Calculated properties

Calculations on Ni2Au3Al3 [P4mm] with WC yield a density of states within about 0.2 eV of the Fermi energy of 0.382 states/eV per atom.